α-cristobalite SiO2(101) with 4.9 Si-H per nm², reaction BuSH → SBu* + H* (by S-H scission, opening one of the surface's Si-O bonds; BuSH = butanethiol), 1.63 nm² cell, gas at 10 Pa by transition-state theory on ωB97M-V//r2SCAN+rVV10 (remark: r2SCAN+rVV10 missed its lab check on sticking probabilities; the product can fall back, so it assumes a further step that takes 1 s; with estimated vibrations) => common logarithm of the net per-site reaction rate in s⁻¹ at 150 °C, competition from other reactions ignored -25.8, common logarithm of the net per-site reaction rate in s⁻¹ at 250 °C, competition from other reactions ignored -23.5, common logarithm of the net per-site reaction rate in s⁻¹ at 350 °C, competition from other reactions ignored -22.0, common logarithm of the net per-site reaction rate in s⁻¹ at 450 °C, competition from other reactions ignored -20.8
a-Si3N4 surface bearing 4.3 NH2 groups and 4.3 NH groups per nm², reaction N-H* + Hf(NMe2)4 → N-Hf(NMe2)3* + HNMe2 (Hf(NMe2)4 = tetrakis(dimethylamido)hafnium) at a full inhibitor layer of butyltrihydroxysilane (bound by Si(nBu)(OH)3 + NH2* → SiC4H11O3* + NH3; 3.4 per nm²), less one molecule per cell,, 10 Pa gas pressure, 1.16 nm² cell by transition-state theory on HSE06-D3(BJ)//r2SCAN+rVV10 (remark: not checked against measurements; an unconfirmed saddle; its edge-sharing tetrahedra may be unusually reactive; one patch of a glass that a learned potential made; the reference layer relaxed to a lower form; the separated products may be too high; the slab has a lower form; with estimated vibrations) => common logarithm of the net per-site reaction rate in s⁻¹ at 150 °C, competition from other reactions ignored -10.5, common logarithm of the net per-site reaction rate in s⁻¹ at 250 °C, competition from other reactions ignored -9.7, common logarithm of the net per-site reaction rate in s⁻¹ at 350 °C, competition from other reactions ignored -9.2